Computed values

[r2SCAN] β-PtO₂ (space group Pnnm, No. 58): density = 11.73 g/cm³, energy above competing phases = -171 meV/atom, cohesive energy = 4.41 eV/atom [expt.: PtO2 (phase not stated): density 10200 kg/m³ (298 K)]
[HSE06] LuSeF (space group Pmmn, No. 59): calculated band gap = 2.8 eV
[PBE] Cs2Pt (space group P63/mmc), (0001) surface, another cut (remark: may be polar): surface energy = 0.2 J/m2
[HSE06] NbO₂Br (space group P2₁/m, No. 11): calculated least direct gap = 2.88 eV
[r2SCAN+rVV10] silver magnesium bromide (Ag₂MgBr₄) (space group Fd-3m, No. 227): formation energy = -0.9 eV/atom
[PBEsol] Th-Pa compound ThPa₉ (space group P4/nmm, No. 129): density = 15.91 g/cm³, states at Fermi level = 2.45 per eV per atom
[RPBE] tungsten molybdenum carbide (W₄MoC₅) (space group C2, No. 5), (11-2) facet: adsorption energy of N by RPBE = -0.67 eV
[r2SCAN] zircon-type CaCrO₄: density = 3.17 g/cm³, energy above competing phases = -173 meV/atom, cohesive energy = 5.35 eV/atom [expt.: density 3.22 g/cm³ (293 K)]